- ZrSnS2Se2 (space group P2/m): optB88-vdW (remark: doubtful) DOS within ~0.4 eV of E_F 0.207 states/eV per atom
- HfZr2N3 (space group P-3m1, trigonal), Ta substituting for Zr (Ta_{Zr}), 1 in 8: r²SCAN DOS within ~0.4 eV of E_F 0.334 states/eV per atom
- ordered Ga0.2Al0.8P (space group Imm2, orthorhombic): GGA-PBEsol hole effective mass m_h* harmonically averaged over directions 0.316 m0, G_VRH 47.02 GPa, VRH Young's modulus 119.4 GPa, ν (Hill average) 0.270, empirically predicted hardness H_V 7.101 GPa
- Li3In (space group I4/mmm, tetragonal), (100) face, 8.4 Å film: GGA-PBE work function φ 3.4 eV
- Sr2Bi (space group I4/mmm, tetragonal), (100) face, 10.1 Å film: GGA-PBE (remark: doubtful: it includes the strain energy of another functional's geometry) surface energy 0.4 J/m2
- manganese distannide (MnSn2) (space group I4/mcm, tetragonal), (101) face, 8.2 Å film: r²SCAN DOS within ~0.2 eV of E_F 0.584 states/eV per atom, spin polarization near the Fermi level -29.60 %, maximum local spin moment 3.483 μB
- Mg2SO (space group P4/mmm, tetragonal): GGA-PBE (remark: doubtful: it includes the strain energy of another functional's geometry) alloy formation enthalpy from the Fm-3m parent compounds MgO and MgS 355.0 meV/atom
- TiW (space group Cmmm, orthorhombic), (100) face, 11.0 Å film: GGA-PBEsol DOS within ~0.2 eV of E_F 1.290 states/eV per atom
- AgAl6 (space group R-3, rhombohedral), (11-20) face, 7.5 Å film: EAM (force field) surface energy 1.1 J/m2
- C54 titanium disilicide: SevenNet-l3i5 (machine-learned potential) ΔH_f -0.6 eV per atom [measured: formation enthalpy = -42.9 kcal/mol (orthorhombic)]
- titania (TiO2), thin film exposing the (001) face, about 9 Å thick, with Se for the outermost O: GGA-PBE DOS within ~0.2 eV of E_F 0.429 states/eV per atom, spin polarization near the Fermi level 59.14 %, maximum local spin moment 0.340 μB
- ZnInAlO4 (space group Imma, orthorhombic), Cd substituting for In (Cd_{In}), 1 in 4: r²SCAN+rVV10 total magnetization of the cell 1 μB, maximum local spin moment 0.162 μB
- L12 Fe3Ga, (111) face, 4.2 Å film: GGA-PBEsol DOS within ~0.2 eV of E_F 1.209 states/eV per atom, spin polarization near the Fermi level -59.86 %, maximum local spin moment 2.424 μB
- ordered Hf0.5Zr0.5O2, thin film exposing the (010) face, about 10 Å thick (on the ordered crystal's own axes), with S for the outermost O: HSE06@PBE electron affinity (EA) 4.0 eV
- ThGeSe (space group I4/mmm), neutral Se vacancy, 30-atom cell: GGA-PBEsol (remark: doubtful) DOS within ~0.4 eV of E_F 0.293 states/eV per atom
- chalcopyrite zinc tin phosphide, Sb substituting for Sn (Sb_{Sn}), 1 in 8: r²SCAN substitutional energy 1.4 eV
- SiC (space group P3m1), P substituting for Si (site 3 of 5), 1 in 20: r²SCAN substitutional energy 2.0 eV
- Ru2PtCoAl2 (space group P4mm, tetragonal), (110) face, 6.2 Å film: PET-OMat-S (machine-learned potential) surface energy 1.9 J/m2
- magnesia (MgO) (space group P42/mnm, tetragonal), neutral O vacancy (V_{O}), 32-atom cell, Mg-rich: revTPSS (remark: doubtful: it includes the strain energy of another functional's geometry) defect formation enthalpy ΔH_f 0.8 eV
- Zn4S3O (space group P-43m), neutral H interstitial, 32-atom cell: GGA-PBE (remark: doubtful) total magnetization of the cell 0.358 μB, maximum local spin moment 0.008 μB
- Hf4Co7Ge6 (space group Im-3m, cubic): GGA-PBEsol DOS within ~0.4 eV of E_F 0.448 states/eV per atom
- K3TaSb2O9 (space group P-3m1, trigonal), neutral O vacancy (V_{O}) (next to 2 Sb), 30-atom cell: GGA-PBE calculated gap between the highest occupied and lowest unoccupied levels 0.022 eV
- ZrO2, (100) film, about 7 Å thick: r²SCAN electron affinity (EA) 2.2 eV
- W2MoSi6 (space group Immm, orthorhombic), Ge substituting for Si (Ge_{Si}) (next to 2 Mo, 5 Si and 3 W), 5.56% Ge: GGA-PBE DOS within ~0.4 eV of E_F 0.143 states/eV per atom